Cu<sub>5</sub>Zn<sub>8</sub> in No. 217 was studied in PBE (remark: doubtful: the average over energy may be far from the value at the Fermi level itself, and can even change the other way), where its electronic density of states near the Fermi level (within about 0.4 eV) equals 0.205 states/eV per atom.

Ti4ZnSiC2 in P-6m2 was studied in optB86b-vdW, where its electronic density of states near the Fermi level (within about 0.4 eV) equals 0.523 states/eV per atom.

Within r2SCAN, TiNb<sub>3</sub>C<sub>2</sub>N<sub>2</sub> in No. 156 is found to have an electronic density of states near the Fermi level (within about 0.4 eV) of 0.473 states/eV per atom.

The Va<sub>Pd</sub><sup>0</sup> defect in L12 Pd<sub>3</sub>Fe in No. 221 (cell size N<sub>atoms</sub> = 32) was studied in r2SCAN, where its electronic density of states near the Fermi level (within about 0.4 eV) equals 0.679 states/eV per atom, its degree of spin polarisation around E<sub>F</sub> equals -41.20 %, its total spin moment m<sub>s</sub> of the cell equals 34.39 μ_B and its max. atomic spin moment m<sub>s</sub> equals 3.529 μ_B.

Within PBEsol, RuNi<sub>2</sub>Al<sub>3</sub> in No. 10 is found to have an electronic density of states near the Fermi level (within about 0.4 eV) of 0.407 states/eV per atom.

The Ga<sub>Ge</sub> defect in PtGe<sub>2</sub> in No. 58 (doped with 25% gallium and biaxially strained by +1% in the (100) plane) was studied in PBE, where its electronic density of states near the Fermi level (within about 0.4 eV) equals 0.450 states/eV per atom.

Within PBE, Cu2HfP2 in P-3m1 is found to have an electronic density of states near the Fermi level (within about 0.4 eV) of 0.140 states/eV per atom.

W<sub>3</sub>Ru<sub>3</sub>AlSi<sub>2</sub> in No. 189 was studied in r2SCAN, where its electronic density of states near the Fermi level (within about 0.4 eV) equals 0.765 states/eV per atom.

The Va<sub>Ta</sub><sup>0</sup> defect in L12 TaCo<sub>3</sub> (cell size N<sub>atoms</sub> = 32) was studied in PBEsol, where its electronic density of states near the Fermi level (within about 0.4 eV) equals 1.083 states/eV per atom, its degree of spin polarisation around E<sub>F</sub> equals -45.34 %, its total spin moment m<sub>s</sub> of the cell equals 17.48 μ_B and its max. atomic spin moment m<sub>s</sub> equals 1.040 μ_B.

The Ge<sub>Ga</sub> defect in GaAl<sub>2</sub> in No. 164 (substituted fraction x = 1/9) was studied in rev-vdW-DF2 (remark: doubtful), where its electronic density of states near the Fermi level (within about 0.4 eV) equals 0.302 states/eV per atom.

Within LDA, FePt<sub>4</sub>Ni<sub>3</sub> in No. 115 is found to have an electronic density of states near the Fermi level (within about 0.4 eV) of 1.164 states/eV per atom, a degree of spin polarisation around E<sub>F</sub> of -27.99 % and a max. atomic spin moment m<sub>s</sub> of 2.932 μ_B.

Within LDA, Nb<sub>4</sub>AlC<sub>3</sub> in No. 194 is found to have an electronic density of states near the Fermi level (within about 0.4 eV) of 0.293 states/eV per atom.

ZrMo<sub>2</sub>WTe<sub>8</sub> in No. 6 was studied in optB88-vdW, where its electronic density of states near the Fermi level (within about 0.4 eV) equals 0.520 states/eV per atom.

Within LAK, the Bi<sub>Si</sub> defect (site 2 of 2) in SrNbRu<sub>2</sub>Si<sub>2</sub> in No. 99 (25% Bi doping) is found to have an electronic density of states near the Fermi level (within about 0.4 eV) of 0.462 states/eV per atom.

The Sb<sub>Ge</sub> defect in Ge in No. 206 (12.5% Sb doping) was studied in AM05, where its electronic density of states near the Fermi level (within about 0.4 eV) equals 0.352 states/eV per atom.

Within LDA, Mn3MgC in Pm-3m is found to have an electronic density of states near the Fermi level (within about 0.4 eV) of 1.005 states/eV per atom, a degree of spin polarisation around E<sub>F</sub> of -20.20 % and a max. atomic spin moment m<sub>s</sub> of 1.499 μ_B.